We ran DFT-r2SCAN on AgSScTe (Pmm2, No. 25) and found that its unit-cell parameter a is 4.298 Å, its lattice parameter b is 4.842 Å, its cell length c is 4.507 Å, its mass per unit volume is 5.532 g/cm^3 and its average nearest-neighbor distance is 2.576 Å. We ran HSE06@PBE on SnC (P63mc) and found that its computed bandgap is 1.6 eV.